LiAgI2 (space group P-4m2) / DFT (r2SCAN) / electronic permittivity by r2SCAN: 3.81
cubic Na3PSe4 (space group I-43m) / DFT (r2SCAN) / electronic permittivity by r2SCAN: 4.70
monoclinic Sr2InSbO6 (space group P21/c) / DFT (r2SCAN) / electronic permittivity by r2SCAN: 3.94
tetragonal ZnCN2 (space group I-42d) / DFT (r2SCAN) / electronic permittivity by r2SCAN: 3.51
tetragonal Na2BaSnS4 (space group I-42m) / DFT (r2SCAN) / electronic permittivity by r2SCAN: 4.27
CdIBr (space group P63mc) / DFT (r2SCAN) / electronic permittivity by r2SCAN: 4.35
monoclinic GaPN2 (space group Pc) / DFT (r2SCAN) / electronic permittivity by r2SCAN: 5.29
rhombohedral LiNbWO6 (space group R3) / DFT (r2SCAN) / electronic permittivity by r2SCAN: 5.13
rhombohedral perovskite CsGeBr3 / DFT (r2SCAN) / electronic permittivity by r2SCAN: 5.17
tetragonal CaHI (space group P4/nmm) / DFT (r2SCAN) / electronic permittivity by r2SCAN: 4.19
orthorhombic Ba2MgCdTe4 (space group Pmc21) / DFT (r2SCAN) / electronic permittivity by r2SCAN: 6.24
chalcopyrite LiInTe2 (space group I-42d) / DFT (r2SCAN) / electronic permittivity by r2SCAN: 6.44